First-principles data

Task: estimate the PBE result for a (100)-oriented BaNiS2 surface (P4/nmm) (6.5 Å film).
Answer: E_surf 0.65 J m⁻²